First-principles data

Compound	Method	Total-energy difference E − E_P6422 [meV/atom]
hexagonal VSi2	RPA@r2SCAN	-0.15